Computed values

- ordered AgIn0.5Ga0.5Br2I2 (space group P1): HSE06 (remark: doubtful: it includes the strain energy of another functional's geometry) mixing energy relative to AgGaBr2I2 and AgInBr2I2 in the P1 structure 0.482 meV per atom
- Fr6Se2IBr (space group P-6m2), -1% biaxial strain in the (0001) plane: r²SCAN average electronic part of the relative permittivity 3.168, long-wavelength refractive index n∞ averaged over polarisation directions 1.780
- ordered PbSe0.5Te0.5 (space group P4/nmm), +2.4% biaxial (001) strain at constant perpendicular cell length: r²SCAN lowest ω_opt(Γ) (< 0 if imaginary) -63.00 1/cm
- ZrTiMoCu (space group F-43m): PBEsol second-order elastic constant C44 68.99 GPa, orientationally averaged unscreened plasma frequency 4.602 eV, direction-averaged ρλ 9.705 10⁻¹⁶ Ω m², ν_VRH 0.338, longitudinal wave speed cL in a polycrystal 5.487 km/s, polycrystalline transverse sound velocity 2.712 km/s
- HgBiP (space group P3m1): PBEsol bulk modulus K 41 GPa
- CuAu-I-type MnNi: PBEsol ΔHf 0.04 eV atom⁻¹
- TiMo3CN3 (space group Pm-3m): PBEsol ν_VRH 0.329, longitudinal wave speed cL in a polycrystal 7.990 km/s, polycrystalline transverse sound velocity 4.038 km/s, Debye temperature from elastic wave velocities 629.8 K
- RbYRuH6 (space group F-43m): N12 (remark: without LO-TO splitting) maximum zone-center phonon frequency (no LO-TO splitting) 1752 1/cm
- barium carbonate (BaCO3) (space group Ama2): DD-r²SCANH theoretical VBM–CBM gap 8.03 eV
- monoclinic HfO2 (space group P21/c), +4.5% shear strain between [100] and [010]: PBEsol static k value 18.7 [observed: unstrained HfO2 (monoclinic, P21/c): static permittivity = 17]
- AgAl6 (space group C2/m), on the lattice of CuAl6: HSE06 D(E) averaged from about 0.2 eV below to about 0.2 eV above EF 0.333 states/eV per atom
- Ga4P2AsSb (space group P-4m2): sX-LDA theoretical Eg (direct) 0.849 eV